Relaxed structures from a DFT study of these cases:
- cleavage on the (100) plane of Ge (Fd-3m)
- the (100) surface of Ge (Fd-3m); cut between atomic planes 1.42 Å apart

They can include metastable forms, forms that only their symmetry keeps from distorting, and reference structures, such as a clean host or a free molecule. Many lattices were held, and may come from another functional. Learned potentials proposed many of the starting structures, and made any amorphous part.

A slab (14 Ge atoms), relaxed in r2SCAN with the first 4 atoms held:
14
Lattice="4.017 0 0 0 4.017 0 0 0 31" pbc="T T F"
Ge 0 0 13.351
Ge 2.009 0 14.771
Ge 2.009 2.009 16.192
Ge 0 2.009 17.612
Ge 0 2.009 6.175
Ge 0 0 7.649
Ge 2.009 0 9.074
Ge 2.009 2.009 10.496
Ge 0 2.009 11.92
Ge 0 0 19.044
Ge 2.009 0 20.468
Ge 2.009 2.009 21.889
Ge 0 2.009 23.314
Ge 0 0 24.788

A slab (14 Ge atoms), relaxed in r2SCAN with the first 4 atoms held:
14
Lattice="4.017 0 0 0 4.017 0 0 0 31" pbc="T T F"
Ge 0 0.002 13.351
Ge 2.008 0.002 14.772
Ge 2.008 2.011 16.192
Ge 0 2.011 17.612
Ge 3.198 2.011 6.398
Ge 0.005 0.002 7.606
Ge 1.984 0.002 9.078
Ge 2.005 2.011 10.506
Ge 4.015 2.011 11.929
Ge 0.002 0.002 19.035
Ge 2.011 0.002 20.457
Ge 2.032 2.011 21.886
Ge 4.011 2.011 23.357
Ge 0.819 0.002 24.565

A slab (56 Ge atoms), relaxed in r2SCAN with the first 16 atoms held:
56
Lattice="8.0341 0 0 0 8.0341 0 0 0 31" pbc="T T F"
Ge 0 0 13.351
Ge 4.017 0 13.351
Ge 0 4.017 13.351
Ge 4.017 4.017 13.351
Ge 2.009 0 14.771
Ge 6.026 0 14.771
Ge 2.009 4.017 14.771
Ge 6.026 4.017 14.771
Ge 2.009 2.009 16.192
Ge 6.026 2.009 16.192
Ge 2.009 6.026 16.192
Ge 6.026 6.026 16.192
Ge 0 2.009 17.612
Ge 4.017 2.009 17.612
Ge 0 6.026 17.612
Ge 4.017 6.026 17.612
Ge 3.193 2.009 6.4
Ge 7.21 2.009 6.4
Ge 3.193 6.026 6.4
Ge 7.21 6.026 6.4
Ge 0.008 0 7.604
Ge 4.025 0 7.604
Ge 0.008 4.017 7.604
Ge 4.025 4.017 7.604
Ge 1.986 0 9.077
Ge 6.003 0 9.077
Ge 1.986 4.017 9.077
Ge 6.003 4.017 9.077
Ge 2.004 2.009 10.506
Ge 6.021 2.009 10.506
Ge 2.004 6.026 10.506
Ge 6.021 6.026 10.506
Ge 4.013 2.009 11.928
Ge 8.03 2.009 11.928
Ge 4.013 6.026 11.928
Ge 8.03 6.026 11.928
Ge 0.004 0 19.035
Ge 4.021 0 19.035
Ge 0.004 4.017 19.035
Ge 4.021 4.017 19.035
Ge 2.013 0 20.457
Ge 6.031 0 20.457
Ge 2.013 4.017 20.457
Ge 6.031 4.017 20.457
Ge 2.032 2.009 21.886
Ge 6.049 2.009 21.886
Ge 2.032 6.026 21.886
Ge 6.049 6.026 21.886
Ge 4.01 2.009 23.359
Ge 8.027 2.009 23.359
Ge 4.01 6.026 23.359
Ge 8.027 6.026 23.359
Ge 0.825 0 24.563
Ge 4.842 0 24.563
Ge 0.825 4.017 24.563
Ge 4.842 4.017 24.563

A slab (28 Ge atoms), relaxed in r2SCAN with the first 8 atoms held:
28
Lattice="0 4.017 0 -8.0341 0 0 0 0 31" pbc="T T F"
Ge -4.017 0 13.351
Ge 0 0 13.351
Ge -6.025 0 14.771
Ge -2.008 0 14.771
Ge -6.025 2.009 16.192
Ge -2.008 2.009 16.192
Ge -4.017 2.009 17.612
Ge 0 2.009 17.612
Ge -4.873 2.009 6.425
Ge -0.856 2.009 6.425
Ge -4.021 0 7.611
Ge -0.004 0 7.611
Ge -6.062 0 9.084
Ge -2.045 0 9.084
Ge -6.028 2.009 10.51
Ge -2.011 2.009 10.51
Ge -4.017 2.009 11.93
Ge 0 2.009 11.93
Ge -4.016 0 19.033
Ge 0.001 0 19.033
Ge -6.022 0 20.453
Ge -2.005 0 20.453
Ge -5.989 2.009 21.879
Ge -1.972 2.009 21.879
Ge -8.03 2.009 23.352
Ge -4.013 2.009 23.352
Ge -7.177 0 24.538
Ge -3.16 0 24.538

A slab (28 Ge atoms), relaxed in r2SCAN with the first 8 atoms held:
28
Lattice="0 4.017 0 -8.0341 0 0 0 0 31" pbc="T T F"
Ge -4.017 0.001 13.351
Ge 0 0.001 13.351
Ge -6.026 0.001 14.771
Ge -2.009 0.001 14.771
Ge -6.026 2.009 16.191
Ge -2.009 2.009 16.191
Ge -4.017 2.009 17.612
Ge 0 2.009 17.612
Ge -3.546 2.01 6.039
Ge -1.195 2.012 6.812
Ge -3.901 0.002 7.546
Ge -0.071 0.003 7.634
Ge -5.973 0.002 8.947
Ge -2.082 0.003 9.214
Ge -6.024 2.01 10.415
Ge -1.993 2.011 10.598
Ge -7.989 2.01 11.933
Ge -4.043 2.009 11.928
Ge -8.009 0 19.034
Ge -4.062 0 19.03
Ge -2.024 4.016 20.364
Ge -6.028 4.017 20.547
Ge -1.935 2.007 21.748
Ge -6.079 2.008 22.016
Ge -3.947 2.006 23.328
Ge -0.116 2.008 23.416
Ge -2.822 4.014 24.15
Ge -0.471 4.016 24.924

A slab (56 Ge atoms), relaxed in r2SCAN with the first 12 atoms held:
56
Lattice="8.0341 0 0 0 8.0341 0 0 0 32.4" pbc="T T F"
Ge 0 0 14.771
Ge 4.017 0 14.771
Ge 0 4.017 14.771
Ge 4.017 4.017 14.771
Ge 2.009 0 16.192
Ge 6.026 0 16.192
Ge 2.009 4.017 16.192
Ge 6.026 4.017 16.192
Ge 2.009 2.009 17.612
Ge 6.026 2.009 17.612
Ge 2.009 6.026 17.612
Ge 6.026 6.026 17.612
Ge 2.009 6.837 6.119
Ge 2.009 1.191 7.026
Ge 4.335 1.963 7.456
Ge 7.717 1.963 7.456
Ge 0.524 6.06 7.896
Ge 3.493 6.06 7.896
Ge 0.041 3.913 9.007
Ge 3.976 3.913 9.007
Ge 4.047 0.075 9.116
Ge 8.004 0.075 9.116
Ge 6.026 4.088 10.416
Ge 2.009 3.96 10.508
Ge 2.009 8.027 10.548
Ge 6.026 0.018 10.575
Ge 6.026 2.081 11.894
Ge 2.009 5.989 11.914
Ge 6.026 6.024 11.936
Ge 2.009 2.001 11.976
Ge 0.003 6.02 13.349
Ge 4.014 6.02 13.349
Ge 4.041 2.011 13.354
Ge 8.01 2.011 13.354
Ge 0.027 1.978 19.034
Ge 3.99 1.978 19.034
Ge 0.03 6.053 19.033
Ge 3.987 6.053 19.033
Ge 0.079 4.016 20.379
Ge 3.938 4.016 20.379
Ge 0.055 8.031 20.528
Ge 3.962 8.031 20.528
Ge 6.026 4.007 21.57
Ge 2.009 3.986 21.939
Ge 6.026 8.025 21.858
Ge 2.009 0.004 22.119
Ge 6.026 2.112 23.054
Ge 6.026 5.902 23.099
Ge 2.009 5.931 23.509
Ge 2.009 2.079 23.569
Ge 4.173 5.209 24.561
Ge 7.878 5.209 24.561
Ge 4.25 2.667 24.651
Ge 7.801 2.667 24.651
Ge 6.026 4.759 26.249
Ge 6.026 2.238 26.555

A slab (56 Ge atoms), relaxed in r2SCAN with the first 16 atoms held:
56
Lattice="8.0341 0 0 0 8.0341 0 0 0 31" pbc="T T F"
Ge 4.014 0 13.351
Ge 8.031 0 13.351
Ge 4.014 4.017 13.351
Ge 8.031 4.017 13.351
Ge 2.005 0 14.771
Ge 6.022 0 14.771
Ge 2.005 4.017 14.771
Ge 6.022 4.017 14.771
Ge 2.005 2.009 16.191
Ge 6.022 2.009 16.191
Ge 2.005 6.026 16.191
Ge 6.022 6.026 16.191
Ge 4.014 2.009 17.611
Ge 8.031 2.009 17.611
Ge 4.014 6.026 17.611
Ge 8.031 6.026 17.611
Ge 4.642 2.012 6.007
Ge 7.403 6.029 6.007
Ge 7.038 2.012 6.829
Ge 5.006 6.029 6.829
Ge 4.105 0.127 7.615
Ge 4.105 3.897 7.615
Ge 7.94 4.144 7.615
Ge 7.94 7.914 7.615
Ge 2.006 0.002 8.948
Ge 2.005 4.019 8.948
Ge 6.023 0.002 9.216
Ge 6.022 4.019 9.216
Ge 1.976 2.011 10.413
Ge 2.035 6.028 10.413
Ge 5.989 2.01 10.609
Ge 6.056 6.027 10.609
Ge 0.012 2.009 11.928
Ge 3.947 2.009 11.931
Ge 0.064 6.026 11.931
Ge 3.998 6.026 11.928
Ge 4.081 0 19.031
Ge 8.015 0 19.034
Ge 4.03 4.017 19.034
Ge 7.964 4.017 19.031
Ge 1.972 4.012 20.352
Ge 2.039 8.029 20.352
Ge 6.052 -0.001 20.548
Ge 5.993 4.016 20.548
Ge 2.004 2.002 21.746
Ge 2.006 6.019 21.746
Ge 6.021 2.008 22.011
Ge 6.024 6.025 22.011
Ge 3.922 1.887 23.344
Ge 0.085 2.136 23.346
Ge 0.089 5.904 23.344
Ge 3.926 6.153 23.346
Ge 0.988 0.005 24.129
Ge 3.023 4.022 24.129
Ge 3.385 0.003 24.952
Ge 0.626 4.02 24.952
